PBEsol predicts that Mg<sub>4</sub>Cd<sub>2</sub>TeSe<sub>5</sub> in P1, #1 ([001] axis strained uniaxially by +1%) has a total (electronic + ionic) dielectric constant of 8.5. PBEsol predicts that WNi3 in P63/mmc (on the lattice of WIr3) has an electron-phonon resistivity at 300 K of 65.4 μΩ-cm. r2SCAN predicts that CsKAg<sub>2</sub>ZrS<sub>4</sub> in P2, #3 has a computed band gap of 2.35 eV. r2SCAN predicts that La<sub>2</sub>Pd<sub>2</sub>GeAs in P-6m2, #187 (under an applied pressure of 1 GPa) has a N(E) within ~0.2 eV of E<sub>F</sub> of 0.530 states/eV per atom. B1WC predicts that tetragonal Br2 Ca3 I1 Sb1 in P4/mmm has a computed band gap of 2.20 eV. LAK predicts that FrBr<sub>2</sub> in C2/m, #12 (remark: doubtful: it includes the strain energy of another functional's geometry) has a formation energy per atom of -1.48 eV per atom. SevenNet-l3i5 (machine-learned potential) gives SrMgZnN<sub>2</sub> in I4mm, #107 a volume per atom of 16.4 Å³ per atom. PBEsol predicts that Fe<sub>2</sub>Co<sub>3</sub>Mn in P4mm, #99 (remark: doubtful) has a N(E) within ~0.2 eV of E<sub>F</sub> of 1.314 states/eV per atom, a spin polarization P close to the Fermi level of -1.74 % and a highest spin moment of any atom of 1.857 μB. PBEsol+DMFT gives VW<sub>2</sub>MoSi<sub>8</sub> in P4/mmm, #123 a max. long-lived d moment (PM state) of 0.193 μB, a largest instantaneous d-shell magnetic moment of 1.811 μB and a QP mass enhancement of 1.116. r2SCAN predicts that lonsdaleite-type Sn has a lowest zone-center optical phonon frequency (negative if imaginary) of 30.72 cm-1. RPA@r²SCAN gives Pd2AlGa in P4/mmm a formation energy per atom of -0.76 eV per atom. BEEF-vdW predicts that L21 GdPd<sub>2</sub>In (remark: without LO-TO splitting) has a top zone-centre optical mode of 128 cm-1. HSE06 gives Sc4AlIn3O12 in P-1 (remark: doubtful: the cell and its end members may not have kept one structure) a ΔH<sub>mix</sub> relative to ScAlO<sub>3</sub> (Pnma) and ScInO<sub>3</sub> (Pnma) of 20.23 meV atom⁻¹. PET-MAD-S 1.6 (machine-learned potential) gives GaAl<sub>2</sub>BSb<sub>4</sub> in P3m1, #156 (remark: without LO-TO splitting) a top zone-centre optical mode of 535 cm-1. PBEsol gives Mg<sub>4</sub>MnSe<sub>2</sub>Te<sub>3</sub> in Imm2, #44 (remark: not the ground state) a highest spin moment of any atom of 4.356 μB. PBEsol gives Na<sub>2</sub>LiRhCl<sub>6</sub> in R3, #146 a volume per atom of 23.6 Å³ per atom. r2SCAN gives MgMoCl6 in R-3 an elastic tensor component C<sub>13</sub> of 20.58 GPa, an elastic tensor component C<sub>33</sub> of 70.05 GPa, an elastic tensor component C<sub>44</sub> of 25.97 GPa, a highest spin moment of any atom of 1.546 μB, a ν<sub>VRH</sub> of 0.211 and an aggregate compressional wave velocity V<sub>P</sub> of 4.403 km/s. SevenNet-0 (machine-learned potential) gives LaPtSb in P6<sub>3</sub>/mmc, #194 a B<sub>0</sub> of 84 GPa. HSE06+D3 predicts that AlAsSiSe in P3m1, #156 has a computed lowest direct band-gap energy E<sub>dir</sub> of 2.470 eV. HSE06+D3(BJ) gives TlSiS<sub>3</sub> in P-31m, #162 (+1% (0001) biaxial strain) a computed band gap of 0.90 eV. HSE06 predicts that WCoPt in Imm2 has a volume per atom of 13.5 Å³ per atom. r2SCAN predicts that Sr<sub>2</sub>RuGa in R3m, #160 (-0.75% (0001) biaxial strain) has a lowest zone-center optical phonon frequency (negative if imaginary) of 71.09 cm-1. When unstrained MgO (NaCl type, Fm-3m) is measured, the band gap is 8.0 eV. HSE06 gives rocksalt MgO ([001] axis strained uniaxially by -1%) a computed band gap of 6.64 eV. r2SCAN predicts that Zr<sub>2</sub>Pt<sub>2</sub>PbSi in R3m, #160 has an electron effective mass of 0.97 m_0. PBEsol gives MgHgS<sub>2</sub> in R3m, #160 (remark: without LO-TO splitting) a top zone-centre optical mode of 329 cm-1. Measurements on unstrained BaBr2 (Pnma) find a density of 4.78 g/cm³ (298 K). r2SCAN predicts that hexagonal BaBr2 in P-62m (+3% uniaxial strain along [1-100]) has a cell parameter a of 8.713 Å, a unit-cell edge length c of 4.842 Å, a mass density of 4.749 g/cm3, an average nearest-neighbour interatomic distance of 3.311 Å, a distance from bromine to the closest atom in its first coordination shell of 3.227 Å and a maximum distance from Br to its first-shell neighbors of 3.947 Å. r2SCAN gives Zr<sub>3</sub>Ru in Immm, #71 a volume per atom of 20.1 Å³ per atom. HSE06 gives ZnSiSb<sub>2</sub> in I-42d, #122 (-0.5% (100) biaxial strain) (remark: without LO-TO splitting) a top zone-centre optical mode of 354 cm-1. PBEsol predicts that NiAu<sub>2</sub>Zn in I-4m2, #119 has a computed band gap of 0.00 eV. PBEsol gives SbGaF<sub>6</sub> in R-3, #148 a total (electronic + ionic) dielectric constant of 12.0. PBEsol predicts that VAu in P4/nmm, #129 (at the lattice parameters of TiAu) has a net magnetization of 0.33 Bohr magnetons per atom. HSE06 predicts that InGaAlSb<sub>2</sub>As in Cc, #9 has a mass density of 5.125 g/cm3, an average nearest-neighbour interatomic distance of 2.570 Å, a cell parameter a of 7.509 Å, a unit-cell parameter b of 12.99 Å, a unit-cell edge length c of 7.460 Å and a conventional unit cell angle β of 109.2 deg.